SevenNet-0+D3(BJ) (machine-learned potential) gives a neutral O vacancy (site 1 of 3) in SiO2 (space group I-4m2) (30-atom cell, O-rich) a ΔE_f of 5.79 eV.
PBE+D3(BJ) predicts that a neutral Zr self-interstitial in Zr2TiSnN4Cl4 (space group Fmm2, orthorhombic) (36-atom supercell, referenced to the pure elements) has a ΔE_f of -1.52 eV.
PET-OMat-S (machine-learned potential) predicts that neutral interstitial C in TiNbMo2 (space group C2/m, monoclinic) (32-atom supercell, referenced to the pure elements) has a ΔE_f of -0.29 eV.
DFT-PBE predicts that a neutral Ge-on-Te antisite defect in alpha-germanium telluride (space group R3m, rhombohedral) (+1.6% biaxial (0001) strain, 32-atom supercell, Ge-rich conditions) (remark: doubtful: it includes the strain energy of another functional's geometry) has a ΔE_f of 1.22 eV.